pair of bare Cu(111) and, as its reference, amorphous HfO2 with 6.7 OH/nm², initial uptake of tetrakis(tert-butoxo)hafnium after the inhibitor trimethoxy(propyl)silane (100 Pa; a layer with a one-molecule gap in each cell wherever it stays), p_precursor = 10 Pa by transition-state theory on r2SCAN+rVV10 (no better than guessing on published processes) (remark: this method missed its lab check on sticking probabilities; first steps on ideal surfaces, not a film's selectivity; one patch of a glass that a learned potential made; this approach missed its lab check on selectivity) => log10 uptake rate on Cu(111) minus log10 uptake rate on HfO2 at 150 °C 12.6